[RPBE] a single Ni adatom on Co(0001) under 1.5% of biaxial tension: minimum adatom–Co distance in the ground-state adsorption geometry = 2.32 angstrom, elevation above the unadsorbed surface's outermost atom at the energetically lowest site = 1.76 angstrom, net atomic charge from Bader analysis at the most stable site = -0.06 e, size of the adatom's Hirshfeld spin moment at its lowest-energy binding site = 0.96 Bohr magnetons, energy of the hcp hollow relative to the fcc hollow = -0.115 eV